Simulation summary

Q: What does DFT-r2SCAN give for an In atom (bonded to 6 O; 3.08 Å from the defect) at interstitial H (charge +1; as a hydroxyl; nearest metals Ga at 2.5 Å, Zn at 2.5 Å, Zn at 2.5 Å, Zn at 2.6 Å and Ga at 3.0 Å) in amorphous InGaZnO$_4$ (remark: such values missed their lab check, which had only other elements; a learned potential made the glass)?
A: The quadrupole coupling C_Q of ¹¹⁵In is -184 MHz and the field-gradient asymmetry η is 0.86.

Q: What does HSE06 on r²SCAN geometries give for an In atom (neighbours O at 2.06, 2.15, 2.20 and 2.23 Å; H at 1.93 Å; nearest metal Zn at 2.95 Å; 1.87 Å from the defect) at an O vacancy holding two H (charge +2; as one H on metal and a hydroxyl; the missing O was bonded to 3 In and 1 Zn; nearest metals In at 1.9 Å, In at 2.3 Å, Zn at 2.6 Å, In at 2.8 Å and In at 3.4 Å) in amorphous 10:1:1 indium-gallium-zinc oxide (remark: such values missed their lab check, which had only other elements; a learned potential made the glass)?
A: The quadrupole coupling C_Q of ¹¹⁵In is 303 MHz and the field-gradient asymmetry η is 0.41.

Task: estimate the LAK on r²SCAN geometries result for an In atom (bonded to 5 O; 3.10 Å from the defect) at interstitial H (charge -1; as H on metal; nearest metals In at 1.7 Å, In at 2.1 Å, In at 3.1 Å, In at 3.5 Å and Ga at 4.0 Å) in amorphous 3:1:1 indium-gallium-zinc oxide (remark: such values missed their lab check, which had only other elements; a learned potential made the glass; usually not the lowest form at this charge; includes a lasting rearrangement of the glass).
Answer: quadrupole coupling C_Q of ¹¹⁵In 265 MHz

Task: estimate the DFT-r2SCAN result for an In atom (with a share of the trapped electrons; neighbours O at 2.11, 2.13 and 2.21 Å; nearest metal In at 2.93 Å; 2.74 Å from the defect) at interstitial H (charge -1; as a hydroxyl; nearest metals Ga at 2.5 Å, Ga at 2.6 Å, In at 2.7 Å, In at 2.7 Å and In at 2.8 Å) in amorphous 2:1:1 indium-gallium-zinc oxide (remark: such values missed their lab check, which had only other elements; a learned potential made the glass; metals trap two of the electrons, and in HSE06 such forms are almost never as stable as charge +1; includes a lasting rearrangement of the glass).
Answer: quadrupole coupling C_Q of ¹¹⁵In -275 MHz and field-gradient asymmetry η 0.73

Task: estimate the DFT-r2SCAN result for an In atom (bonded to 6 O; 3.99 Å from the defect) at an O vacancy (charge +2; the missing O was bonded to 2 In, 1 Ga and 1 Zn; nearest metals In at 2.3 Å, In at 2.3 Å, Zn at 2.5 Å, Ga at 2.9 Å and In at 3.3 Å) in amorphous In-Ga-Zn oxide (In:Ga:Zn = 5:1:3) (remark: such values missed their lab check, which had only other elements; a learned potential made the glass; the structure isn't a minimum in HSE06; includes a lasting rearrangement of the glass).
Answer: quadrupole coupling C_Q of ¹¹⁵In -91 MHz and field-gradient asymmetry η 0.20

Task: estimate the HSE06 on r²SCAN geometries result for an In atom (bonded to 6 O at 2.14 to 2.29 Å) in amorphous 3:1:2 indium-gallium-zinc oxide (pristine, quenched model 6) (remark: such values missed their lab check, which had only other elements; a learned potential made the glass).
Answer: quadrupole coupling C_Q of ¹¹⁵In 194 MHz

Task: estimate the DFT-r2SCAN result for an In atom (neighbours O at 2.12, 2.13, 2.27 and 2.34 Å; H at 1.69 Å; nearest metal In at 3.23 Å; 1.69 Å from the defect) at interstitial H (charge -1; as H on metal; nearest metals In at 1.7 Å, Ga at 2.3 Å, In at 3.0 Å, Ga at 3.2 Å and Ga at 3.2 Å) in amorphous indium-gallium oxide (3:1 In:Ga) (remark: such values missed their lab check, which had only other elements; a learned potential made the glass; the structure isn't a minimum in HSE06; usually not the lowest form at this charge; includes a lasting rearrangement of the glass).
Answer: quadrupole coupling C_Q of ¹¹⁵In -534 MHz and field-gradient asymmetry η 0.36

Task: estimate the HSE06 on r²SCAN geometries result for an In atom (bonded to 6 O at 2.09 to 2.63 Å) in amorphous 2:1:2 indium-gallium-zinc oxide (pristine, quenched model 2) (remark: such values missed their lab check, which had only other elements; a learned potential made the glass).
Answer: quadrupole coupling C_Q of ¹¹⁵In -286 MHz